First-principles data

Calculations on a (11-20) slab of zinc(II) selenide (ZnSe) (approximately 8 Å thick) with PBE yield an ionization potential of 5.9 eV.

With PET-OMAD-S (machine-learned potential), we obtain for hexagonal sodium bismuthide [No. 194] a V/N of 31 Å³ per atom.

With PBEsol, we obtain for monoclinic GeHfO8SiSn [No. 5] a m_e* of 0.74 m_e.

Calculations on the (111) surface of Ca2Si [Fm-3m] (4.1 Å film) with r²SCAN+D3(BJ) (remark: doubtful: it includes the strain energy of another functional's geometry) yield a surface formation energy of 0.6 J/m².

With r²SCAN, we obtain for monoclinic ordered TaAs1.5P0.5(010) [No. 8] (6.7 Å thin film) a vacuum work function of 4.6 eV.

Calculations on the (001) surface of monoclinic ZrO2 [P21/c] (10.6 Å film) with PBE (remark: doubtful: the cells may differ in a second way, such as a distortion that only some of them made, so their differences needn't come from the stated change) yield an electron affinity χ of 3.2 eV. In the lab, ZrO2 (phase not stated) shows an electron affinity of 2.5 eV.

With r²SCAN, we obtain for cubic NiO6PbSrW [No. 216] a calculated E_g of 2.6 eV.

Calculations on the (111) face of cubic ruthenium metal (Ru) [No. 225] (4.4 Å thin film) with PBEsol yield a mean NN distance of 2.504 Å, a film thickness (nucleus to nucleus) of 1.976 Å and a min. internuclear distance of 2.504 Å.

With vdW-DF2, we obtain for Ti-site Ta in trigonal S6Sn2Ti [No. 164] (1-in-4 replacement) (remark: doubtful: it includes the strain energy of another functional's geometry) a substitutional energy of 1.0 eV.

Calculations on the (010) surface of VW [Cmmm] (11.0 Å film) with PBEsol yield a mean NN distance of 2.613 Å, a film thickness (nucleus to nucleus) of 8.736 Å and a min. internuclear distance of 2.592 Å.

With PBE, we obtain for orthorhombic As4Cu3NiSr2 [No. 21] a mean nearest-neighbour (NN) distance of copper for a coordination number of 4 of 2.479 Å.

Calculations on Co substituting for Ni in NiIn2 [I4/mcm] (1 in 8) with TPSS (remark: doubtful: it includes the strain energy of another functional's geometry) yield a substitutional energy of 0.5 eV.